With TASK, we obtain for interstitial H near the interface of nitrided SiO2 on 4H-SiC(11-20) (3.8 Å into the amorphous SiO2 from interface 2, bonded to 1 N at charge +1, bonded to 1 Si at charge -1) (remark: one site in one model; shallow levels aren't counted; its depth differs with its charge) a lowest-formation-energy charge state with the Fermi level at the valence band edge of 4H-SiC of 1 e and a q(E_F = E_C), 4H-SiC of -1 e.